DFT results

Formula	Symmetry	System	Method	Minimum La–As interatomic distance in charge state 0 [Å]	La off-site displacement, q = 0 [Å]
luzonite Ga3AlAs4	P-43m	La on Ga's site, an ordered alloy	DFT-r2SCAN	2.83	0.40